Calculated properties

[r2SCAN molecular dynamics] Si2N2O, recoiling N atom, sinoite structure, axes c < b < a, bonded to 3 Si, 200-atom cell at 0 K, kicked about 3° off [010], 26° from pointing at a bonded neighbour, on a line that passes 0.6 Å from the N atom 2.8 Å ahead, one trajectory after a recoil of 27.1 eV: closest O-Si approach in the cell = 1.50 Å, closest Si-Si approach in the cell = 2.26 Å